DFT results

Pb4GeTe5 in R3m, #160 by r2SCAN meta-GGA -> energy of formation -0.39 eV/atom
MgSiTeO6 in P42nm by r2SCAN meta-GGA -> shear modulus 137 GPa, Young's modulus 340 GPa
AuBa2O3 in C2/m, #12 by r2SCAN+rVV10 -> net moment 0.00 μB/atom
Gd2Fe3Ni7 in P2/m, (001) surface by r2SCAN meta-GGA -> surface energy 1.93 J/m2